## the aqueous cleavage of the B-O bond of [B(OH)F2-OSiH3]⁻ (a cluster model of borosilicate glass) by water (helped by H3PO4), 3 further explicit waters, etchant at 1 mol/L, dissociative path
LC-ωPBE-D3(BJ)/SMD//B3LYP-D4 results
remark: this method missed its lab check
Gibbs free energy of the reactant complex relative to the separated reactants at 25 °C: 5.8 kJ mol⁻¹
Gibbs energy of the first transition state relative to the separated reactants (B-O breaks and H transfer, 25 °C): 77.9 kJ/mol
Gibbs free energy of the intermediate (bond cleaved, nothing in its place) relative to the separated reactants at 25 °C: 65.7 kJ mol⁻¹
relative Gibbs energy of the post-reaction complex (25 °C, separated reactants as zero): 13.7 kJ mol⁻¹